First-principles data

Formula & Space group & System & Theory & Remark & Result \\
\hline
β-gallium oxide & - & Y$_{Ga}$, Ga(oct) site, charge state 0, directional average & PBEsol (partly with r2SCAN force constants) + T-matrix and Boltzmann transport & the same calculation in r2SCAN missed its lab check & κ$_{lat}$(300 K) at a defect concentration of 1×10¹⁷ cm⁻³ 17.0 W m⁻¹ K⁻¹; lattice thermal conductivity at 300 K for a defect concentration of 1 × 10¹⁸ cm⁻³ 16.9 W m⁻¹ K⁻¹; lattice heat conductivity for 1 × 10¹⁹ defects per cubic centimeter at 300 K 16.4 W m⁻¹ K⁻¹; κ$_{ph}$ (T = 300 K, N$_{def}$ = 1 × 10²⁰ cm⁻³) 13.8 W m⁻¹ K⁻¹; lattice thermal conductivity at 300 K for a defect concentration of 1 × 10²¹ cm⁻³ 8.24 W m⁻¹ K⁻¹ \\
gas-phase reaction ZrCp(OMe)3 → ZrCp(OMe)2 + OMe & - & - & ωB97M(2)//PBE0-D3(BJ) & not checked against measurements & bond dissociation energy at 298 K (as an enthalpy) 444.8 kJ mol⁻¹ \\
reaction CH$_2$CN(g) + e⁻ → CN(g) + CH$_2$⁻(g) & - & parent molecule: cyanomethyl radical & B2GP-PLYP-D3(BJ)//ωB97X-D3(BJ) & not checked against measurements & thermochemical reaction threshold ΔE(0 K) 5.45 eV \\
complex of TaBr$_4$Cl with Al(CH$_3$)$_2$Br formed when TaBr$_5$ and Al(CH$_3$)$_2$Cl exchange ligands in the gas phase & - & singlet state & r2SCAN-D4//ωB97X-D3(BJ) & not checked against measurements & enthalpy minus the summed enthalpies of the isolated reactants, all at 298 K -84.9 kJ mol⁻¹ \\
wurtzite AlN & P63mc & Pt on Al's site, charge -3, atom: Al with 4 N at 1.88 to 1.99 Å and 1 Pt at 2.45 Å, 2.4 Å from the defect & r2SCAN ΔSCF & such values missed their lab check, which had only other elements & Al 2p core-electron binding energy shift (ΔCEBE) relative to the pristine lattice -1.77 eV; Al 2p initial-state CLS vs. defect-free bulk -1.58 eV; final-state contribution to the Al 2p core-level shift relative to the perfect crystal -0.19 eV \\
reaction HBr* → Br* + H* on Si-terminated TiSi(210) (axes b < c < a) & - & - & harmonic transition-state theory on optB88-vdW//rev-vdW-DF2 & the same calculation in rev-vdW-DF2 missed its lab check on barriers; the saddle is mainly another motion than the bond's breaking & log10 of the rate constant of the forward reaction in s⁻¹ at 200 °C 12.7; log10 of the rate constant of the forward reaction in s⁻¹ at 300 °C 12.8; log10 of the rate constant of the forward reaction in s⁻¹ at 400 °C 12.8; 300 °C reverse rate constant per site at unit coverages, log10(k/s⁻¹) 1.9; log10 of the probability of reaction per surface impingement from the gas at 300 °C 0.0 \\
*Ir(CH$_2$CHCH$_2$)$_2$ + *O → *Ir(CH$_2$CHCH$_2$)(CH$_2$CCH$_2$) + *OH on Ir(211) & - & - & RPBE//rev-vdW-DF2 & this method puts whole depositions too far uphill & reaction energy E$_{rxn}$, non-interacting separate adsorbates -0.06 eV \\
pristine Ru(0001) slab & - & band of the Hf-Cl stretch of Cl bonded to Hf (one mode per cell) at the reacting site after the step HfCl4 → HfCl3* + Cl*, cell area 1.0 nm² & PBEsol & the product may have lower forms & d$_{avg}$ of the bonds involved in the stretching mode 2.323 Å \\